Simulation summary

MgO (Fm-3m), Sc on Mg's site next to a vacancy of Mg, charge +1, spin 1, about C2v symmetry, nucleus: Sc with 6 O at 2.04 to 2.18 Å, part of the defect, 4.6 Å from the atom with the most spin; PBEsol on HSE06 geometries (remark: transition-metal guests' couplings missed their lab check; HSE06, which gave the structure, may spread the hole too far); isotropic ⁴⁵Sc hyperfine coupling a -0.16 MHz; axial ⁴⁵Sc hyperfine coupling b (A∥ = a + 2b) 0.18 MHz